Calculated properties

When Ti(NMe2)4 adsorbed on hydroxylated monoclinic ZrO2(-111), with 4.5 bridging OH per nm² (coverage 0.75 per nm², intact) is calculated with r2SCAN+rVV10 (remark: a bond of the surface opens), the shortest bond from adsorbate N to surface Zr is 2.38 Å, the shortest bond from adsorbate Ti to surface O is 2.42 Å, the shortest hydrogen bond (O-H···N, from the surface's H to the acceptor) is 1.96 Å, the largest change in Ti-N bond length on adsorption is 0.134 Å, the largest change in C-N bond length on adsorption is 0.032 Å and the largest change in C-H bond length on adsorption is -0.014 Å.